formula, space group, system, method, result
La5Pd4S, No. 71, -, DFT (PBEsol), volume 24.8 Å³/atom
Co2Ge3Te3, No. 148, "temperature: 600, bands: hse06, doping: 21", "Boltzmann transport with scattering in proportion to the density of states (r²SCAN's bands fitted to HSE06's, with spin-orbit coupling)", "Seebeck coefficient with 10²¹ electrons per cm³ at 600 K, with scattering in proportion to the density of states -87 μV/K; Seebeck coefficient with 10²¹ holes per cm³ at 600 K, with scattering in proportion to the density of states -41 μV/K"